DFT results

NiPt intermetallic (Amm2), +1% strain along [001], no Poisson relaxation
functional: r2SCAN
optical reflectance for 589 nm light: 67.64 %
refractive index at 589 nm: 2.569
optical constant k at λ = 589 nm: 4.361
refractive index at 193 nm: 1.297
optical constant k at λ = 193 nm: 1.610

cubic perovskite BaMoO3 (Pm-3m)
functional: PBEsol
optical reflectance for 589 nm light: 74.70 %
refractive index at 589 nm: 0.165
optical constant k at λ = 589 nm: 1.121
refractive index at 193 nm: 2.272
optical constant k at λ = 193 nm: 0.664

Pd4YCaSi2P2 (P4mm), +1% uniaxial deformation along [110]
functional: SG4
optical reflectance for 589 nm light: 47.00 %
refractive index at 589 nm: 2.661
optical constant k at λ = 589 nm: 2.584
refractive index at 193 nm: 1.883
optical constant k at λ = 193 nm: 1.770

Rb2SnCl4I2 (I4/mmm)
functional: revTPSS
optical reflectance for 589 nm light: 12.19 %
refractive index at 589 nm: 2.069
optical constant k at λ = 589 nm: 0.078
refractive index at 193 nm: 1.997
optical constant k at λ = 193 nm: 0.787